DFT results

Compound  System  Method  Remark  Thermochemical threshold at 0 K [eV]
neutral F loss channel in DEA to gaseous CHF2CF2CH2F leaving CHF2CF2CH2⁻ as a loosely bound complex  parent molecule: 1,1,2,2,3-pentafluoropropane  B2GP-PLYP-D3(BJ)//ωB97X-D3(BJ)  not checked against measurements  2.46